Calculated properties

Q: What does PET-OMAD-S (machine-learned potential) give for ordered ZnSe₀.₂₅Te₀.₇₅ in I-42m?
A: The V/N is 26.5 A^3/atom.

Task: estimate the HSE06 result for KTlIn₂F₄ in Pm.
Answer: calculated E_gap 1.38 eV